First-principles data

When the band of the antisymmetric C-H stretch of CH3 bonded to N (the higher in wavenumber of 2 such; 6 modes per cell) at the reacting site after the step Hf-O-H* + Zr(NMe2)4 → Hf-O-Zr(NMe2)3* + HNMe2 (earlier: HfCl4 binds at O-H and loses Cl as HCl, then H2O replaces the grafted group's Cl with OH, releasing HCl (three times)) on hydroxylated (101) face of α-cristobalite SiO2 with 4.9 OH nm⁻² present as single silanols (1.6 nm² surface cell) is calculated with r2SCAN+rVV10 (remark: such values missed their lab check in r2SCAN+rVV10; the product may have lower forms), the harmonic wavenumber of the band's lowest mode is 3019 cm-1 and the harmonic wavenumber of the band's highest mode is 3089 cm-1.